Calculated properties

With r2SCAN, we obtain for PbAcAg₂F₈ (P1̄, #2) a density of states at the Fermi level with spin-orbit coupling of 0.70 per eV per atom.

With r2SCAN+rVV10, we obtain for BiSn₅Se₆ (C2/m, #12) a density of states at the Fermi level with spin-orbit coupling of 0.31 per eV per atom.